DFT results

| compound | case | functional | surface formation energy [J m-2] |
|---|---|---|---|
| (11-20)-oriented NiAs-type IrSn surface | 8.1-Å-thick slab | PBE | 1.4 |